DFT results

Calculations on Ti3Cu4 (I4/mmm) (+1.2% biaxial strain in the (001) plane) with r2SCAN yield a net magnetization of 0.1 μ_B/atom.